CaNi2Ge2 (I4/mmm) / PBEsol / phonon-limited electrical resistivity at 300 K in the lowest-resistivity direction: 15.40 μΩ·cm / ratio of the resistivity along the least conductive direction to that along the most conductive: 1.19 / phonon-limited electrical resistivity at 77 K from the Ziman formula: 3.10 μΩ·cm / temperature coefficient of the phonon-limited resistivity at 300 K: 0.356 % per K / Drude scattering time τ at 300 K: 10.1 fs / unscreened plasma energy ħω_p calculated with the PBEsol functional: 5.30 eV